First-principles data

Crystal & Case & Functional & Remark & Result \\
\hline
the aqueous oxidation of the Si-As bond of SiH2(OH)-AsH2 (a cluster model of arsenic-doped silicon) by H2O2 with HCl & 3 further explicit waters, etchant at 1 mol/L, its parts already together, multistep oxidation & ωB97M-V/SMD//B3LYP-D4 & this method missed its lab check; no saddle was found, so a constrained structure stands in for it & electronic energy of the first transition state relative to the separated reactants (Si-O forms) 15.9 kJ/mol \\
the aqueous cleavage of the Si-Si bond of Si(SiH3)2(OH)-SiH3 (a cluster model of silicon) by NH3 & 3 further explicit waters, etchant at 1 mol/L, associative path & ωB97M-V/SMD//B3LYP-D4 & this method missed its lab check; no saddle was found, so a constrained structure stands in for it & electronic energy of the first transition state relative to the separated reactants (Si-N forms) -8.6 kJ/mol; electronic energy of the second transition state relative to the separated reactants (Si-Si breaks) 49.7 kJ/mol \\